Computed values

compound & space group & system & functional & E$_{surf}$ [J/m²] \\
\hline
In3P2Sb & Cmc21 & (110) surface, 4.2 Å film & HSE06 & 0.40 \\